Formula & System & Functional & Remark & Result \\
\hline
self-trapped holes (a peroxide at charge +2) in amorphous InGaZnO4 (cooled at 270 K/ps) & on atoms within a few Å of an O site at the top of the valence band, originally bonded to Zn at 1.94 Å, Zn at 1.99 Å, Zn at 2.00 Å, In at 2.22 Å & hybrid DFT (HSE06) & a learned potential made the glass; not checked against measurements, and a related check on crystals missed; a single hole may be bound too weakly; one site in one model; includes a lasting rearrangement of the glass & (2+/+) double donor level below the conduction band 1.00 eV; (+/0) donor level below the conduction band 1.57 eV; (2+/+) double donor level above the valence band 1.61 eV; (+/0) donor level above the valence band 1.04 eV \\
Ge dangling bond back-bonded to three Ge atoms near the GeO₂/Ge(001) interface & 0.9 Å into the Ge from interface 1, total charge 0, reaction: Ge-F + H2O → Ge-OH + HF & DFT (r2SCAN) & one path at one site in one model; HSE06 and r2SCAN have different tops; only H's modes are counted, with one too many at the saddle; not checked against measurements & zero-point vibrational energy (ZPVE) correction to the forward barrier height, with H -0.113 eV; zero-point energy correction to the forward activation energy, with deuterium -0.080 eV; ΔE_ZPE,rev (H) -0.077 eV; zero-point shift of the backward barrier, ²H -0.055 eV; ZPE correction to the reaction energy (H) -0.035 eV; difference in zero-point energy between products and reactants, with deuterium -0.025 eV \\
hydroxylated monoclinic HfO₂(1̄11) surface bearing 2.3 terminal OH and 2.3 bridging OH per nm² & reaction O-H* + O-Si(SiCl3)Cl2* → (O)2Si(SiCl3)Cl* + HCl (later ligand exchange; following O-H* + Si2Cl6 → O-Si(SiCl3)Cl2* + HCl; the grafted Si is bonded to one OH of the surface; SiCl3 = trichlorosilyl), 1.31 nm² cell & r²SCAN+rVV10 & a surface group had already gained or lost an atom, unlike in the equation; the saddle covers only part of the step; the starting fragment isn't quite the equation's; charges from the smooth valence density & Bader atomic charge on the reacting O centre at the saddle point -1.45 e; Bader atomic charge on the reacting H centre at the saddle point 0.54 e; Bader atomic charge on the reacting Si centre at the saddle point 2.12 e; Bader atomic charge on the reacting Cl centre at the saddle point -0.60 e \\
SiHF₂ on Si-terminated HfSi(210) (b < c < a setting) & - & rev-vdW-DF2 & - & closest Si(ads)–Hf(surf) contact 2.69 angstrom; closest F(ads)–Hf(surf) contact 2.18 angstrom; longest F–Si bond in the adsorbed species 1.79 angstrom; intra-adsorbate Si–H bond length 1.50 angstrom \\